Simulation summary

When RuZnB4 in Pmm2 is calculated with DFT-PBEsol, the density of states within about 0.2 eV of the Fermi energy is 0.383 states/eV per atom.

We ran r2SCAN+SOC on Mo6C5 in C2/m (remark: doubtful: it includes the strain energy of another functional's geometry) and found that its heat of formation is 0.00 eV per atom.

We ran r2SCAN+D3(BJ) on a sheet of Cu2WS4 in P-42m (2 layers) and found that its calculated lowest direct bandgap is 1.924 eV.

When the V_O^0 defect in delafossite CuRhO2 (under +3% of biaxial strain in the (0001) plane, 28-atom cell) is calculated with DFT-PBEsol, the average outward displacement of the defect's nearest neighbors is -0.195 angstrom and the maximum host-atom displacement is 0.419 angstrom.